Task: estimate the r2SCAN result for BaLuNi2O5 in P4/mmm.
Answer: magnetic moment 0.33 μB/atom